PBEsol predicts that a monoclinic AuNi₆Zn₅(001) slab (P2/m) (12.5 Å film) (remark: doubtful: the cells may differ in a second way, such as a distortion that only some of them made, so their differences needn't come from the stated change) has a surface energy per unit area of 1.78 J/m².